DFT results

Calculations on AuPtPd2 (space group R-3m, no. 166) with r2SCAN + SOC yield a magnetic anisotropy constant of -1.67 MJ/m³ and a magnetic anisotropy energy of -0.22 meV per magnetic atom.
Calculations on HfTi4Se8 (space group R-3m) with r2SCAN + SOC yield a magnetic anisotropy constant of -0.061 MJ/m³ and a magnetic anisotropy energy of -0.027 meV per magnetic atom.
With r2SCAN + SOC, we obtain for MnRhPt2 (space group Cmmm) a magnetic anisotropy constant of 2.24 MJ/m³ and a magnetic anisotropy energy of 0.82 meV per magnetic atom.
With r2SCAN + SOC, we obtain for InNb2Ti4 (space group C2/m, no. 12) a magnetic anisotropy constant of 0.0026 MJ/m³ and a magnetic anisotropy energy of 0.0005 meV per magnetic atom.
With r2SCAN + SOC, we obtain for Al2CuIr2MnV2 (space group P-4m2, no. 115) a magnetic anisotropy constant of 1.28 MJ/m³ and a magnetic anisotropy energy of 0.86 meV per magnetic atom.
With r2SCAN + SOC, we obtain for Ga2CuRh4Co (space group P4/mmm, no. 123) a magnetic anisotropy constant of -0.24 MJ/m³ and a magnetic anisotropy energy of -0.16 meV per magnetic atom.
Calculations on In2Cu4MnMg (space group P4/mmm, no. 123) with r2SCAN + SOC yield a magnetic anisotropy constant of 0.0006 MJ/m³ and a magnetic anisotropy energy of 0.0004 meV per magnetic atom.
Calculations on Pt2NiCa (space group R-3m, no. 166) with r2SCAN + SOC yield a magnetic anisotropy constant of -0.65 MJ/m³ and a magnetic anisotropy energy of -0.27 meV per magnetic atom.
Calculations on YFe4As2 (space group P42/mnm) with r2SCAN + SOC yield a magnetic anisotropy constant of -0.28 MJ/m³ and a magnetic anisotropy energy of -0.047 meV per magnetic atom.
Calculations on MnPdAs (space group Pnma) with r2SCAN + SOC yield a magnetic anisotropy constant of 0.34 MJ/m³, a magnetic anisotropy energy of 0.10 meV per magnetic atom, a magnetic anisotropy field of 0.88 T, a magnetic hardness parameter of 0.67 and a bound on the energy product of 189 kJ/m³.
Calculations on Cr5Mn (space group C2/m) with r2SCAN + SOC yield a magnetic anisotropy constant of 0.040 MJ/m³ and a magnetic anisotropy energy of 0.0033 meV per magnetic atom.
With r2SCAN + SOC, we obtain for Zr2Cr2Si2C (space group C2/m) a magnetic anisotropy constant of 0.060 MJ/m³ and a magnetic anisotropy energy of 0.019 meV per magnetic atom.
With r2SCAN + SOC, we obtain for Pt9Ni2Mg (space group P4/mmm, no. 123) a magnetic anisotropy constant of 1.15 MJ/m³ and a magnetic anisotropy energy of 0.63 meV per magnetic atom.
With r2SCAN + SOC, we obtain for MoGaNa2F8 (space group Cmmm, no. 65) a magnetic anisotropy constant of 0.73 MJ/m³, a magnetic anisotropy energy of 0.72 meV per magnetic atom, a magnetic anisotropy field of 8.3 T, a magnetic hardness parameter of 4.33 and a bound on the energy product of 10 kJ/m³.
Calculations on Rh3Ba2 (space group P-3m1, no. 164) with r2SCAN + SOC yield a magnetic anisotropy constant of 0.32 MJ/m³ and a magnetic anisotropy energy of 0.10 meV per magnetic atom.
With r2SCAN + SOC, we obtain for NbMn6Ge6 (space group P6/mmm) a magnetic anisotropy constant of -0.27 MJ/m³ and a magnetic anisotropy energy of -0.051 meV per magnetic atom.